Calculated properties

Compound	Symmetry	Theory	B_0 [GPa]
N5Nb2Ta2Ti	C2/m, #12	SevenNet-l3i5 (machine-learned potential)	272